Simulation summary

hydroxylated α-cristobalite SiO2(101) (single silanols, 4.9 OH/nm²), band of the antisymmetric Si-O stretch of O bonded to Mg and two Si (one mode per cell) at the reacting site after the step Mg-O-H* + HfCl4 → Mg-O-HfCl3* + HCl (earlier: MgCp2 binds at O-H and loses Cp as CpH, then H2O replaces the grafted group's Cp with OH, releasing CpH), 1.6 nm² cell | r²SCAN+rVV10 (remark: such values missed their lab check in r2SCAN+rVV10; the product may have lower forms) | vibrational frequency in the harmonic approximation 1016 cm⁻¹ | harmonic frequency ω of the deuterated analog (D for H) 1015 cm⁻¹